low-density a-InGaZnO4 model with ρ = 5.24 g·cm⁻³, Zn atom (bonded to 4 O; 1.93 Å from the defect) at an O vacancy (charge 0; the missing O was bonded to 2 Ga and 1 Zn; nearest metals Ga at 1.5 Å, Ga at 1.6 Å, Zn at 1.9 Å, Zn at 3.1 Å and Ga at 3.7 Å) | r²SCAN (remark: such values missed their lab check; a learned potential made the glass) | quadrupole coupling C_Q of ⁶⁷Zn -20.5 MHz | field-gradient asymmetry η 0.18
CO2/α-cristobalite SiO2(101), surface groups: 2.4 OSiMe3 nm⁻² + 2.4 OH nm⁻², molecular adsorption, coverage 0.61 nm⁻² | r²SCAN+rVV10 (remark: one of several forms of this termination; at best metastable, as a reacted form is lower in r2SCAN+rVV10) | net Bader charge on the adsorbate -0.02 e | vacuum level shift on adsorption 0.02 eV